Computed values

## α-cristobalite SiO2(101) with 4.9 single silanols per nm², reaction O-Ge(OMe)3* + Te(SiMe3)2 → O-Ge(OMe)2(Te(SiMe3))* + SiMe3(OMe) (ligand swap with a co-reactant; following O-H* + Ge(OMe)4 → O-Ge(OMe)3* + MeOH; the grafted Ge is bonded to one O of the surface), 1.63 nm² cell
HSE06-D3(BJ)//r2SCAN+rVV10 results
computed thin-slab band gap including surface states before the reaction: 7.11 eV
top of the slab's occupied states referenced to vacuum before the step: -8.29 eV
lowest unoccupied energy level of the starting slab with respect to vacuum: -1.18 eV
computed E_gap (thin slab, incl. surface states, TS): 4.73 eV
computed final-state band gap Eg of the thin slab (with surface states, without any gas-phase product): 4.64 eV
post-reaction HOMO level of the slab relative to E_vac (any gaseous by-product removed): -6.27 eV

## (2×1)-reconstructed Si(100) surface with one NH2/H pair on every dimer and all NH2 on the same side of the row, etch step (*Si)2(*SiH)Si(NH2) + HF(g) + HF(g) → (*Si)(*SiH)SiF(NH2) + *SiH + HF(g) (HF breaking the Si-Si back bond, with a second HF as the proton's relay), 1.18 nm² cell
HSE06-D3(BJ)//r2SCAN+rVV10 results
remark: its k-points omit Γ, so the gap may be too wide
computed band gap of the thin slab before the reaction step, including surface states: 1.96 eV
highest occupied orbital energy of the initial slab on the absolute vacuum scale: -4.82 eV
pre-reaction lowest unoccupied energy level of the slab with respect to vacuum: -2.86 eV
computed electronic gap of the thin product slab (surface states included, no gas-phase products present): 2.12 eV
E_HOMO of the reacted slab (E_vac = 0, any gas product removed): -4.86 eV
slab LUMO energy vs. vacuum after reaction, with any gas-phase product removed: -2.73 eV

## β-Si3N4(0001) (NH2: 6.0 nm⁻², NH: 6.0 nm⁻²), etch step (*N)SiF3 + CHF3(g) → *N(CHF2) + SiF4(g) (CHF3 breaking the last Si-N back bond; once the site has reacted with 2 HF), 1.50 nm² cell
HSE06-D3(BJ)//r2SCAN+rVV10 results
computed band gap of the thin slab before the reaction step, including surface states: 4.50 eV
highest occupied orbital energy of the initial slab on the absolute vacuum scale: -5.32 eV
pre-reaction lowest unoccupied energy level of the slab with respect to vacuum: -0.82 eV
computed electronic gap of the thin product slab (surface states included, no gas-phase products present): 4.47 eV
E_HOMO of the reacted slab (E_vac = 0, any gas product removed): -5.27 eV
slab LUMO energy vs. vacuum after reaction, with any gas-phase product removed: -0.80 eV